{"compound": "(101) surface of α-cristobalite SiO2 with 4.9 Q³ silanols/nm²", "system": "band of the symmetric Hf-Cl stretch of Cl bonded to Hf (one mode per cell) at the reacting site after the step Zn-O-H* + HfCl4 → Zn-O-HfCl3* + HCl (earlier: ZnMe2 binds at O-H and loses Me as CH4, then H2O replaces the grafted group's Me with OH, releasing CH4), 1.6 nm² supercell", "method": "GGA-PBEsol", "remark": "not checked against measurements; the product may have lower forms; less sure, as it couples to atoms that were held", "IR intensity per cell with the field normal to the surface [km/mol]": 0.4}